Computed values

LDA run on intermetallic TiCuAl₅ (space group R3m, #160), neutral Cu on the Al site (Cu_Al) (site 1 of 5), supercell size: 28 atoms, reference: pure elements (remark: doubtful: it includes the strain energy of another functional's geometry) finished: defect formation energy = 0.1 eV
HSE run on LaMnF5 (space group C2/c), neutral F vacancy (next to 1 Mn), 28-atom cell, from the pure elements (remark: not the ground state) finished: defect formation energy = 6.3 eV
MACE-MPA-0 (machine-learned potential) run on indium gallium tin oxide In₂Ga₂SnO₈ (space group C2/m, #12), neutral vacancy on the O sublattice (V_O) (next to 1 In and 2 Sn), supercell size: 39 atoms, reference: pure elements (remark: doubtful: it relaxed to a cell whose proportions differ from the given one's by over 8%) finished: defect formation energy = 4.0 eV
GGA-PBEsol run on intermetallic CaMgLa₂ (space group P4mm, #99), neutral La on the Ca site (La_Ca), supercell size: 32 atoms, reference: pure elements finished: defect formation energy = 0.0 eV